At the r²SCAN+rVV10 level, bis(ethylcyclopentadienyl)ruthenium adsorbed on a full inhibitor layer of acetylacetone (enol) (bound by Hacac + OH* → C5H7O2* + H2O; 3.6 per nm²), less one molecule per cell, on amorphous Al2O3 surface with an OH density of 7.2 nm⁻² (lateral cell area: 1.11 nm²) (remark: one patch of a glass that a learned potential made; the slab has a lower form) shows a minimum distance between hydrogen atoms of the molecule and hydrogen atoms of the inhibitors of 2.06 Å, a z(Ru, precursor) − z(top heavy atom, undisturbed layer) of 1.4 Å and a q_Bader of the adsorbed molecule of 0.00 e. According to r²SCAN+rVV10, the reaction O-H* + SiMe3(OMe) → O-SiMe3* + MeOH (first ligand exchange) on amorphous SiO2 with 4.1 OH per nm² (1.45 nm² cell) (remark: one patch of a glass that a learned potential made) has a zero-point vibrational contribution to the activation energy out of the adsorbed precursor state of -0.02 eV, a zero-point vibrational energy (ZPVE) correction to the TS energy, relative to the separated reactants of 0.00 eV, a zero-point correction to E_ads before reaction of 0.02 eV and a difference in zero-point energy between the separated products and the separated reactants (products minus reactants) of 0.02 eV. According to ωB97M(2)//PBE0-D3(BJ), the gas-phase reaction Ir(EtCp)(cod) → Ir(cod) + EtCp (cod: 1,5-cyclooctadiene) (remark: not checked against measurements; far from the other functionals) has an enthalpy of reaction at 298 K of 516.9 kJ/mol. At the LC-ωPBE-D3(BJ)/SMD//B3LYP-D4 level, the aqueous Si(OH)2F-OSi(OH)3 + OH⁻ reaction (Si–O cleavage, SiO2 cluster model) (extra explicit waters: 6, etchant: 1 M, mechanism: associative) (remark: this method missed its lab check; the change with temperature is unreliable) shows a log10 of the Eyring rate constant per bond (s⁻¹) at 80 °C and 1 M etchant of 6.2. According to rev-vdW-DF2, CO2* dissociation to CO* + O* on C/Mo(110) with 5.3 C atoms/nm² (simulation cell of 1.12 nm² in the surface plane) (remark: this method missed its lab check on clean surfaces' barriers; the surface itself rearranges; the layer has a lower arrangement that the search missed) has a transition-state energy relative to the adsorbed reactant of 0.54 eV. At the HSE06 hybrid DFT level, tetragonal NbRu in P4/mmm (r²SCAN geometry) (remark: the lattice has imaginary phonons at 295 K in one or more functionals) shows a mean Fermi velocity vF of 6.55 ×10⁵ m/s. According to ωB97M(2)//PBE0-D3(BJ), the gas-phase reaction Ti(iPr)(NMe2)3 → TiH(NMe2)3 + propene (remark: not checked against measurements) has a ΔH^‡(298 K), single step of 145.6 kJ/mol. According to transition-state theory on optB88-vdW//r²SCAN+rVV10, the reaction N-H* + Hf(NMe2)4 → N-Hf(NMe2)3* + HNMe2 (Hf(NMe2)4 = tetrakis(dimethylamido)hafnium) at a full inhibitor layer of pivalic acid (bound by tBuCOOH + NH2* → C5H9O2* + NH3; 3.4 per nm²), less one molecule per cell, on a-Si3N4 with an areal density of 4.3 per nm² for NH2 and 4.3 per nm² for NH (1.16 nm² surface unit cell, gas-phase pressure of 10 Pa) (remark: not checked against measurements; its edge-sharing tetrahedra may be unusually reactive; one patch of a glass that a learned potential made; the slab has a lower form; with estimated vibrations) has an Arrhenius activation energy referenced to the adsorbed state at 250 °C of 2.55 eV, a log10(k/s⁻¹) from the adsorbed state at 250 °C of -16.0, a log10 kr (reverse reaction, kr in s⁻¹) at 250 °C of 10.0 and a log10 of the reaction probability at 250 °C of -25.8. At the r²SCAN+rVV10 level, a shorted capacitor of tetragonal (P4mm) BaTiO3 (001) between TiN(001) electrodes (16 cation planes thick, ending in TiO2 below and BaO above, rock-salt TiN strained to fit the film, abrupt single-domain model, polarized toward the top interface, planes counted from the interface that the polarization points away from) (remark: not checked against measurements; the electrode is strained by up to 6.1%) shows a LDOS at EF (cation plane 1) of 0.23 per eV per cation, a LDOS at EF (cation plane 2) of 0.0023 per eV per cation, a LDOS at EF (cation plane 3) of 0.035 per eV per cation, a LDOS at EF (cation plane 4) of 0.00056 per eV per cation, a LDOS at EF (cation plane 5) of 0.040 per eV per cation and a LDOS at EF (cation plane 6) of 0.00068 per eV per cation. At the ωB97X-D3(BJ) level, gaseous hfac (name: the neutral radical of the hexafluoroacetylacetonato ligand) shows a Hirshfeld partial charge on each oxygen atom of -0.18 e, a least positive Hirshfeld partial charge on a single carbon atom bearing no hydrogen of 0.12 e, a highest Hirshfeld charge among C atoms not bonded to H of 0.24 e, a net charge on the CH group from Hirshfeld population analysis of 0.11 e, a minimum Hirshfeld atomic charge q(F) of -0.08 e and a highest Hirshfeld charge on any F atom of -0.07 e. At the RPBE level, the (10-12)[1-210] symmetric tilt grain boundary in hcp Ru (pulled along its normal at 0 K with the lateral lattice held, 32-site bicrystal 2.7 Å across at its narrowest with boundaries 13 Å apart, 450 eV cutoff) (remark: not checked against measurements; usually a few % past an instability) shows an ideal tensile strength (ITS, max. normal stress) of 33.4 GPa. According to ωB97M-V/SMD//B3LYP-D4 with no outer waters, [Cu(C2H8N2)(H2O)3]²⁺ in aqueous solution (square pyramidal, doublet, ligand bound by 2 amine N; ligand, in any protonation state: ethylenediamine) has an intrinsic atomic orbital (IAO) charge of the Cu atom of 1.38 e, an intrinsic atomic orbital charge on the ethylenediamine ligand of 0.38 e, an average IAO charge per water ligand of 0.08 e, an intrinsic atomic orbital (IAO) charge of the most positive hydrogen of 0.441 e and a spin population on Cu of 0.70. According to r²SCAN+rVV10, wurtzite AlN with 16.7% Zn and 16.7% Si on the cation sublattice ((0001) film, εxx = εyy = -1%, single SQS cell (Al32Zn8Si8N48)) (remark: not checked against measurements) has a lattice parameter a of 3.067 Å and a unit-cell parameter c of 5.025 Å. According to r2SCAN meta-GGA, the C_O–Ta_Hf center in monoclinic hafnium(IV) oxide in P2_1/c (charge +3, at a 3-fold site of O, C1 symmetry, atom: the defect's C, with 2 O, 1 Ta and 2 Hf as neighbours) (remark: the structure may be metastable in r2SCAN) has a largest wavenumber from the one-atom partial Hessian (rest of the lattice frozen) of 883 1/cm, a second-highest vibrational wavenumber from the single-atom partial Hessian (all other atoms frozen) of 672 1/cm and a ν̃_E (softest axis, all other atoms fixed) of 429 1/cm. At the r2SCAN meta-GGA level, a Ga dangling bond (backed by three N) with added F near the interface of Al2O3 on Al0.25Ga0.75N(0001) (0.8 Å into the Al0.25Ga0.75N from interface 1, the Ga face, (0001), of Al0.25Ga0.75N against Al2O3) (remark: one site in one model; shallow levels aren't counted; a lower structure may be missing; the passivant also bonds to other atoms) shows a q (E_VBM ≤ EF ≤ E_CBM, Al0.25Ga0.75N) of 0.00 e. According to r²SCAN+rVV10, the reaction O-Hf(NEtMe)3* + H2O → O-Hf(NEtMe)2(OH)* + HNEtMe (co-reactant's ligand exchange; following O-H* + Hf(NEtMe)4 → O-Hf(NEtMe)3* + HNEtMe; the grafted Hf is bonded to one O and one OH of the surface) on hydroxylated (0001) surface of hexagonal La2O3 with 10.0 OH groups per nm² (1.20 nm² slab cell) (remark: not checked against measurements) has an adsorption energy prior to reaction, negative for binding of -0.86 eV, an E_rxn (separated products vs. separated reactants) of -0.61 eV, a reaction energy to the adsorbed product state, referenced to the separated reactants, before desorption of -1.25 eV and a desorption energy of the gas-phase product of 0.63 eV.